Computed values

r2SCAN run on orthorhombic La₂NiCuZn₄ (space group #38) finished: bulk modulus B = 74 GPa
r2SCAN run on tetragonal Mg₃Ni₂Ag (space group #123) finished: C11 = 129 GPa, C12 = 51.3 GPa, C13 = 72.6 GPa, C33 = 104 GPa, C44 = 67.7 GPa, C66 = 53.5 GPa
r²SCAN+U run on CrZrO4 (space group P1) finished: VB effective density of states at 300 K = 3.1e+20 cm⁻³, spacing between the uppermost valence band and the next one of like spin = 0.02 eV, E_VBM − E_VBM(opposite spin) = 0.92 eV
r2SCAN run on Pd8AuSb2 (space group C2/m) finished: unscreened free-electron (Drude) plasma energy = 4.18 eV, minimum unscreened plasma energy over polarizations = 3.93 eV, −ε′/ε″ (633 nm) = 0.34, solar energy absorption of an opaque layer = 36 %, VLT (10 nm film) = 27 %, width of the hyperbolic region = 0.00 eV
r2SCAN run on tetragonal Ag₂In (space group #139) finished: CIELAB lightness L* = 86, color coordinate a* = 1, CIELAB b* = 0.00, C* = 1
r²SCAN+U run on rhombohedral Cs₂Mn(CO₃)₂ (space group #166) finished: Cs 5p electron count per atom (filled states) = 5.9, Cs 5p-band center vs. VBM (occupied states) = -7.10 eV, Mn 3d electron count per atom (filled states) = 5.2, Mn 3d-band center vs. VBM (occupied states) = -1.92 eV, C 2p electron count per atom (filled states) = 1.4, C 2p-band center vs. VBM (occupied states) = -6.17 eV
r2SCAN run on monoclinic HfZrNiSi₂ (space group #12) finished: volume-normalised absorption cross-section of a small spherical particle in water over 400–700 nm = 14 μm²/μm³, volume-normalised absorption cross-section of a small spherical particle in water over 700–1350 nm = 5.1 μm²/μm³
r2SCAN run on tetragonal Sc₂CuGe₂ (space group #127) finished: volume-normalised absorption cross-section of a small spherical particle in water over 400–700 nm = 14 μm²/μm³, volume-normalised absorption cross-section of a small spherical particle in water over 700–1350 nm = 6.6 μm²/μm³
r2SCAN run on tetragonal Ti₄VGe₃ (space group #140) finished: mean atomic volume = 15.4 Å3/atom
r2SCAN run on tetragonal ZnIn₄Ga (space group #97) finished: Drude plasma frequency = 8.26 eV, RMS Fermi velocity = 12.2 ×10⁵ m/s, figure of merit ρ_0λ = 9.21 ×10⁻¹⁶ Ω m², ω_p,min = 8.21 eV, Drude plasma energy (maximum over directions) = 8.36 eV, figure of merit ρλ along the optimal transport axis = 9.10 ×10⁻¹⁶ Ω m²
r2SCAN run on rhombohedral La₂Ni₁₆Cu (space group #160) finished: Fermi-level density of states = 1.02 per eV per atom
r2SCAN run on monoclinic Rh₆IrPd (space group #12) finished: first-neighbor distance r(Rh–Ir) = 2.67 angstrom, d_NN(Rh–Rh) = 2.67 angstrom, first-neighbor distance r(Rh–Pd) = 2.70 angstrom